DFT results

PBEsol on r²SCAN geometries predicts that silver in place of an zirconium atom in amorphous Ru50Zr50 (averaged over sites) (remark: not checked against measurements; a learned potential made the glass; only 1 site gave a value) has a substitution energy (against bulk Ag and bulk Zr) of 1.74 eV. r²SCAN + T-matrix and Boltzmann transport predicts that an yttrium-for-boron substitution in cubic boron monoarsenide (space group F-43m) (1E20 defects/cm3 of charge +2, Y relaxes away from the ideal site, phonon scattering by carriers not included) (remark: this method missed its lab check on dopants that give free carriers; rough, as its electronic state depends on the k-points; sensitive to a small gap between the defect's levels) has a lattice thermal conductivity at 300 K (with only the defect's mass change) of 185 W/(m K) and a lattice thermal conductivity at 300 K (with only the defect's force-constant change) of 89.6 W/(m K). TASK predicts that a W vacancy near the interface of amorphous Al2O3 on monolayer WSe2 (3.2 Å into the monolayer WSe2 from interface 2, at a site bonded to 6 Se) (remark: one site in one model; the carrier is trapped on other atoms nearby; the same calculation in HSE06 missed its lab check) has an effective correlation energy U (charge 0) of 1.05 eV and an effective correlation energy U (charge -1) of 0.67 eV. rev-vdW-DF2//r²SCAN+rVV10 gives a neutral N atom on Si's site in (2×1) phase of Cl-covered Si(001) (slab model with a 2.36 nm² lateral cell) (remark: r2SCAN+rVV10 missed its lab check; includes a rearrangement of the surface; other bonds change too; the dopant has lost some of that site's bonds) a segregation energy from the ninth atomic layer to the top atomic layer (negative if favourable) of -0.75 eV.